Simulation summary

We ran PBEsol on Y₄ZrN₅ (I4/m) and found that its ΔH_f is -1.88 eV per atom.

We ran r2SCAN on ordered Hf₀.₇₅Ti₀.₂₅O₂ (P-4m2) and found that its ΔH_f is -3.69 eV per atom.

When Fe₇InN₂ (P4/mmm) is calculated with MACE-MPA-0 (machine-learned potential), the ΔH_f is -0.05 eV per atom.

When Hf2PdP (Cmcm) is calculated with r2SCAN+D3(BJ) (remark: doubtful: it includes the strain energy of another functional's geometry), the ΔH_f is -0.93 eV per atom.

We ran HSE06 on TiPdS₂ (P-6m2) and found that its ΔH_f is -1.04 eV per atom.

We ran LDA on Ag₂CdGeTe₃S (Cm) (ordered Cm structure with 50% unlike-atom pairs) (remark: doubtful: it includes the strain energy of another functional's geometry) and found that its ΔH_f is -0.07 eV per atom.

We ran PET-OMat-S (machine-learned potential) on Ru₇Ag (Fmm2) and found that its ΔH_f is 0.28 eV per atom.

When SrCa₂Te₃ (C2/c) is calculated with PBEsol, the ΔH_f is -1.67 eV per atom.

We ran PBEsol on CoNi₂Si₄ (R-3m) and found that its ΔH_f is -0.46 eV per atom.

We ran r2SCAN on ordered Cs₀.₅K₀.₅NaTe (I-4m2) and found that its ΔH_f is -1.21 eV per atom.

When SrRhAs (P213) is calculated with WC, the ΔH_f is -0.89 eV per atom.

We ran LDA on PuSi3 (P4/mmm) (remark: doubtful: it includes the strain energy of another functional's geometry) and found that its ΔH_f is -0.54 eV per atom.

When SnO (Pmn2₁) is calculated with rev-vdW-DF2, the ΔH_f is -1.37 eV per atom. Experiment gives SnO (P4/nmm) a formation enthalpy of -285.8 kJ/mol (298 K).

We ran HSE06 on ordered MoTiS₁.₅Te₂.₅ (P3m1) (remark: doubtful: it includes the strain energy of another functional's geometry) and found that its ΔH_f is -0.68 eV per atom.

When Pt₄In₃Ge (I4/mmm) is calculated with PET-OMAD-S (machine-learned potential) (remark: doubtful: it relaxed to a cell whose proportions differ from the given one's by over 8%), the ΔH_f is -0.30 eV per atom.

We ran HSE06 on ordered Ta₀.₅Nb₀.₅Co₂ (P-3m1) (ordered P-3m1 structure with 62% unlike-atom pairs) (remark: doubtful: it includes the strain energy of another functional's geometry) and found that its ΔH_f is -0.07 eV per atom.